We ran r²SCAN+rVV10 on single Mo atom on free-standing monolayer 1H-WS2 with one S of the top layer substituted by O (remark: this method missed its lab check; a lower state that displaces an atom of the sheet isn't counted) and found that its binding energy (at its deepest site, against the free atom, positive if bound) is 1.56 eV, its energy relative to bulk Mo (at its deepest site) is 4.43 eV and its energy relative to an adatom on the pristine sheet (at its deepest site) is -0.75 eV. When HfF adsorbed on Hf/N-terminated HfN(100) is calculated with RPBE//rev-vdW-DF2 (remark: the same calculation in rev-vdW-DF2 missed its lab check; the program warned about an electronic state), the formation energy (against Hf(s), HF(g) and H2(g)) is -0.59 eV. When a pair of neutral Kr and Hf atoms in vacuum (lowest electronic state obtained, classical binary collision, repulsive part of the potential only, energy in the centre-of-mass frame) is calculated with scalar-relativistic MP2 (remark: not checked against measurements), the momentum-transfer cross section (at 100 eV) is 5.09 Å², the momentum-transfer cross section (at 300 eV) is 3.18 Å² and the momentum-transfer cross section (at 1000 eV) is 1.76 Å². We ran ωB97M-V//r²SCAN+rVV10 on (benzene)(1,3-cyclohexadiene)ruthenium adsorbed on a full inhibitor layer of bis(dimethylamino)dimethylsilane (bound by SiMe2(NMe2)2 + H* → SiC4H12N* + C2H7N; 0.7 per nm²) on SiOCH, modeled as methylated amorphous SiO2 with 2.8 Si-CH3 and 1.4 OH per nm² (1.45 nm² supercell) (remark: not checked against measurements; one patch of a glass that a learned potential made; the slab may have a lower form) and found that its molecular adsorption energy (negative if bound) is -0.77 eV. When the etch step *RhF + *F → RhF2(g) (the Rh is an adatom, and takes F from the terrace) on Rh(111) with 4.0 F per nm² on its terrace (0.99 nm² cell) is calculated with r²SCAN+rVV10 (remark: not checked against measurements; its electronic state is in doubt; r2SCAN+rVV10's magnetism here may be an artefact), the reaction energy (to the adsorbed products, before desorption) is -0.48 eV and the reaction energy (to the adsorbed product in its lowest form found) is -0.66 eV. When a free-standing 1.09 nm diameter [110] nanowire of Nb (Im-3m) (24 atoms per repeat) is calculated with PBEsol on rescaled r²SCAN geometries (remark: not checked against measurements), the excess energy over the bulk crystal (0 K) is 1.063 eV/atom and the excess energy per nominal surface area (0 K) is 2.59 J/m². When the nitrogen-on-oxygen substitutional defect in amorphous indium-gallium-zinc oxide (In:Ga:Zn molar ratio of 10:1:1) (mean value over the sites) is calculated with HSE06 (remark: a learned potential made the glass; not checked against measurements, and a related check on crystals missed; a single hole may be bound too weakly), the transition level below conduction band (+1/0) is 0.41 eV, the transition level below conduction band (0/-1) is 0.39 eV, the transition level above valence band (+1/0) is 1.65 eV and the transition level above valence band (0/-1) is 1.67 eV. We ran harmonic transition-state theory on rev-vdW-DF2 on the reaction MoCp(CO)(NO)* → MoCp(NO)* + CO* on Mo(110) (remark: this method missed its lab check on barriers) and found that its log10 of the forward rate constant in s⁻¹ (200 °C) is 3.4, its log10 of the forward rate constant in s⁻¹ (300 °C) is 5.2, its log10 of the forward rate constant in s⁻¹ (400 °C) is 6.4 and its log10 of the backward rate constant in s⁻¹ (300 °C, per site at unit coverages) is 11.4. When the etch step (*Si)CF3 → *SiF + CF2(g) (CF2 leaving; once the site has reacted with 2 F2; C in place of the reacting Si atom) on fluorine-passivated Si(100)-2×1 surface with one fluorine atom on each dimer atom (1.18 nm² surface cell) is calculated with RPBE//r²SCAN+rVV10 (remark: not checked against measurements; may include the relief of strain in an etched pit; other bonds change too), the reaction energy (to the adsorbed products, before desorption) is 0.56 eV. When the reaction O-SiMe3* + TiCl4 → O-TiCl3* + SiMe3Cl (inhibitor's displacement; following O-H* + SiMe3(NMe2) → O-SiMe3* + HNMe2; the grafted Si is bonded to one O of the surface) on α-Al2O3(0001), hydroxylated, 15.3 bridging OH groups/nm² (1.37 nm² surface cell) is calculated with r²SCAN+rVV10 (remark: other bonds change too), the zero-point correction to the activation barrier (from the adsorbed state) is -0.02 eV, the zero-point correction to the transition-state energy (relative to the separated reactants) is 0.00 eV and the zero-point correction to the reaction energy (from the separated reactants to the separated products) is 0.00 eV. We ran ωB97M-V/SMD//B3LYP-D4 on the aqueous cleavage of the Si-Sb bond of SiH2(OH)-SbH2 (a cluster model of antimony-doped silicon) by F⁻ (3 further explicit waters, etchant at 1 mol/L, associative path) (remark: this method missed its lab check) and found that its electronic energy of the reactant complex relative to the separated reactants is -45.1 kJ/mol, its electronic energy of the first transition state relative to the separated reactants (Si-F forms) is -26.4 kJ/mol, its electronic energy of the first intermediate relative to the separated reactants (adduct) is -51.0 kJ/mol, its electronic energy of the second transition state relative to the separated reactants (Si-Sb breaks) is -39.0 kJ/mol, its electronic energy of the second intermediate relative to the separated reactants (with the bond broken and a new group on the center) is -63.2 kJ/mol and its electronic energy of the third transition state relative to the separated reactants (H transfer) is -27.5 kJ/mol. When O/CoSi2(111) (fluorite, Si-terminated, 4.1 O atoms/nm², random deposition + anneal) (2 samples averaged, outermost atomic plane 0.77 Å from the next (Co) plane at cleavage, simulation cell area 147 Å²) is calculated with r2SCAN (remark: not checked against measurements), the fraction of reflected electrons that keep their in-plane wavevector is 0.38 and the fraction of electrons reflected into another band is 0.48. We ran r2SCAN on an In atom (neighbours O at 2.07, 2.12, 2.12 and 2.28 Å; H at 1.98 and 2.10 Å; nearest metal Zn at 3.14 Å; 1.98 Å from the defect) at an O vacancy holding two H (charge 0; as two H on metals; the missing O was bonded to 3 In; nearest metals In at 2.0 Å, In at 2.1 Å, In at 2.3 Å, In at 2.8 Å and In at 3.3 Å) in amorphous In-Zn oxide (In:Zn = 5:1) (remark: not checked against measurements; a learned potential made the glass; with the core hole its sign may differ) and found that its initial-state In 1s binding-energy shift (relative to its element's mean in the defect-free film) is 0.51 eV and its initial-state In 1s binding-energy shift (relative to the same atom without the defect) is 0.49 eV. We ran ωB97M-V with measured sublimation enthalpies on the reaction IrCl(CO)3(g) + 1/4 Si2H6(g) → Ir(s) + 1/2 SiCl2(g) + 3 CO(g) + 3/4 H2(g) (remark: this method missed its lab check) and found that its reaction enthalpy at 298 K is 0.92 eV. We ran r2SCAN on Cl at the Σ13 (320)[001] STGB in fcc Cu (A = 0.69 nm² per solute) (remark: this method missed its lab check) and found that its segregation energy from a substitutional site in bulk Cu (negative if bound) (most stable site) is -1.00 eV. When the gas-phase ion-pair formation e⁻ + Sn(tBu)(NMe2)2 → Sn(tBu)(NMe2)⁺ + NMe2⁻ + e⁻ is calculated with PBE0-D3(BJ)//ωB97X-D3(BJ) (remark: not checked against measurements), the thermochemical threshold energy at 0 K is 7.60 eV.